Calculated properties

La2Pd2Ga in Immm
functional: DFT-r2SCAN
number of 4s electrons per gallium atom in filled states: 1.2
Ga 4s-band center vs. EF (occupied states): -6.31 eV
number of 4p electrons per gallium atom in filled states: 2.2
Ga 4p-band center vs. EF (occupied states): -1.93 eV